Calculated properties

CrAsS4 in C2/m, (100) surface, ending in 2 S over CrAs | r²SCAN+rVV10 | surface energy per unit area: 0.16 J m⁻²